perovskite BaTiO₃/BaZrO₃ (001) superlattice, 1 and 1 cation planes in turn, stress-free, space group Amm2, pseudocubic axes a ≤ b | PBEsol on r2SCAN+rVV10 geometries (remark: not checked against measurements) | average Born effective charge of Ba along the a axis: 2.80 e | mean Born effective charge Z*_bb of Ba: 2.80 e | average Born effective charge of Ba along the c axis: 2.72 e | average Born effective charge of Ti along the a axis: 5.11 e | mean Born effective charge Z*_bb of Ti: 5.11 e | average Born effective charge of Ti along the c axis: 6.04 e